DFT results

Within DFT-HSE06, the point defect La_Ba (site 1 of 2) in hexagonal perovskite NaBa3Ru2O9 (1 out of 6) (remark: not the ground state) is found to have a computed energy gap between occupied and unoccupied states of 0.129 eV, a net spin magnetic moment per cell of 9 μB and a maximum local spin moment of 1.383 μB. Within PBEsol+D3, the point defect Sb_Te (site 1 of 2) in Cd3SSeTe [P1] (1 out of 4) (remark: doubtful: the moment doesn't fit the electron count, so bands are partly filled on this k-mesh) is found to have a computed energy gap between occupied and unoccupied states of 0.000 eV. Within DFT-PBEsol, a neutral In vacancy in InN [F-43m] (32-atom cell) is found to have a computed energy gap between occupied and unoccupied states of 0.000 eV. Within optB88-vdW, chalcopyrite CuInSe2 [I-42d] is found to have a computed energy gap between occupied and unoccupied states of 0.019 eV. Within DFT-r2SCAN, the point defect Sn_Si^0 in SnGe4Si [P3m1] (54 atoms/cell) is found to have a computed energy gap between occupied and unoccupied states of 0.000 eV. The point defect As_Sn^0 in chalcopyrite BeSnAs2 [I-42d] (32 atoms/cell) was studied in LAK, where its computed energy gap between occupied and unoccupied states equals 0.000 eV. Within DFT (LDA), a neutral Sb-on-Al antisite (site 4 of 6) in Al6PAs2Sb3 [P3m1] (48-atom cell) is found to have a computed energy gap between occupied and unoccupied states of 0.000 eV. Within DFT-r2SCAN, the point defect Ga_Be in NaBeSb [P63/mmc] (-1.6% biaxial strain in the (0001) plane, 1/8 doping) is found to have a computed energy gap between occupied and unoccupied states of 0.000 eV. Within r2SCAN+rVV10, the point defect As_Se in Sn3SeTe2 [P-3m1] (biaxial ε_∥ = -0.75% in (0001) ({111} in cubic indices), 1/4 substitution) is found to have a computed energy gap between occupied and unoccupied states of 0.000 eV. The point defect V_O^0 (4-fold site) in CdSnO3 [R32] (30 atoms/cell) was studied in DFT-PBEsol, where its computed energy gap between occupied and unoccupied states equals 0.000 eV. In4PAsSb2 [P3m1] (at a (0001) biaxial strain of -0.75%, indices referred to the ordered structure's axes) was studied in HSE03, where its computed energy gap between occupied and unoccupied states equals 0.000 eV. Within DFT (LDA), Sb substituting for S in Zr2N2S [P63/mmc] (1 in 8) is found to have a computed energy gap between occupied and unoccupied states of 0.000 eV. The point defect V_Si^0 in Ru2GeSi [P21] (32 atoms/cell) was studied in DFT-PBE, where its computed energy gap between occupied and unoccupied states equals 0.000 eV. The point defect P_O in Mg3O2Se [P-3m1] (1 out of 8) was studied in DFT-PBEsol, where its computed energy gap between occupied and unoccupied states equals 0.000 eV. Within DFT-PBEsol, the point defect In_Sn in SrSnS3 [Pnma] (In doping level: 25%) is found to have a computed energy gap between occupied and unoccupied states of 0.000 eV. Within DFT-PBEsol, the point defect V_Ga^0 in GaBP2 [R3m] (28 atoms/cell) is found to have a computed energy gap between occupied and unoccupied states of 0.000 eV.